Within r2SCAN meta-GGA, a Zn atom (neighbours O at 1.85, 1.90 and 1.94 Å; nearest metal Ga at 2.99 Å; 2.65 Å from the defect) at interstitial H (charge +1; as a hydroxyl; nearest metals Ga at 2.4 Å, Zn at 2.5 Å, Zn at 2.7 Å, Zn at 2.7 Å and Zn at 3.2 Å) in low-density a-InGaZnO4 model with ρ = 4.75 g·cm⁻³ (remark: such values missed their lab check; a learned potential made the glass) is found to have a QCC C_Q for Zn-67 of 50.5 MHz and a quadrupolar asymmetry of 0.49.

Within transition-state theory on r2SCAN+rVV10, the reaction O-H* + Ru(tmm)(CO)3 → O-Ru(CO)3(tmm·H)* (Ru(tmm)(CO)3 = tricarbonyl(trimethylenemethane)ruthenium) at a full inhibitor layer of 2,2,6,6-tetramethyl-3,5-heptanedione (enol) (bound by Hthd + OH* → C11H19O2* + H2O; 1.4 per nm²), less one molecule per cell, on a-SiO2 with an OH site density of 4.1 sites/nm² (1.45 nm² surface unit cell, gas-phase pressure of 10 Pa) (remark: not checked against measurements; one patch of a glass that a learned potential made; the product can fall back, so it assumes a further step that takes 1 s; the slab has a lower form; with estimated vibrations) is found to have a common logarithm of the net per-site reaction rate in s⁻¹ at 150 °C, competition from other reactions ignored of -5.0, a common logarithm of the net per-site reaction rate in s⁻¹ at 250 °C, competition from other reactions ignored of -6.3 and a common logarithm of the net per-site reaction rate in s⁻¹ at 350 °C, competition from other reactions ignored of -7.5.